DFT results

Within vdW-DF3-opt1, Ga3Cu2La (space group #191) is found to have a DOS within ~0.4 eV of EF of 0.338 states/eV per atom. A (001)-oriented surface of TiAl2PbO6 (space group #15) (5.5 Å film) was studied in vdW-DF-C09, where its CBM depth below vacuum equals 2.97 eV.